Calculated properties

Compound; Case; Functional; Remark; Thermodynamic transition level ε(0/-1) relative to the Ge valence band maximum [eV]; CTL (0/-1) depth below the Ge CBM [eV]; Fermi level above the amorphous GeO2 VBM at which charge states 0 and -1 have equal formation energy [eV]; Energy from the 0/-1 transition level up to the amorphous GeO2 CBM [eV]
unsaturated bond on a Ge atom bonded to three O atoms, close to the interface of GeO2 on Ge(001); at a depth of 3.6 Å in amorphous GeO2 from interface 2; HSE06 hybrid DFT; "one site in one model; this method missed its lab check"; 0.61; 0.06; 3.89; 1.30